compound & space group & method & unscreened free-carrier plasma energy ħω_p [eV] & lowest bare plasma energy over all polarisations [eV] & lowest bulk plasmon energy [eV] & plasmonic figure of merit −ε′/ε″ at 633 nm & absorptance averaged over the solar spectrum in the opaque limit [%] & T$_{vis}$ of a 10 nm film [%] \\
\hline
La2Pd9Ga & Cmmm & r2SCAN & 3.59 & 3.03 & 9.71 & 0.20 & 40 & 23 \\
rhombohedral SnAg$_{6}$Mg$_{8}$ & R-3, #148 & r2SCAN & 4.80 & 4.30 & 9.15 & 0.75 & 27 & 27 \\